{"formula": "TiSi2", "sg": "Fddd", "case": "Cl on Si's site, with a the shortest axis and c the longest", "xc": "DFT-r2SCAN", "remark": "not checked against measurements; a lower pair with a displaced host atom isn't counted", "formation energy relative to the most stable Cl site in the extreme Si-rich limit, where a native defect has zero formation energy [eV]": 0.31}
{"formula": "trigonal Cu₂Al₃", "sg": "P-3m1, No. 164", "case": "off-center Cl on the Cu site", "xc": "RPBE", "remark": "not checked against measurements; a lower pair with a displaced host atom isn't counted; only metastable, as the same atoms are lower as a pair", "formation energy relative to the most stable Cl site in the extreme Cu-rich limit, where a native defect has zero formation energy [eV]": 0.10}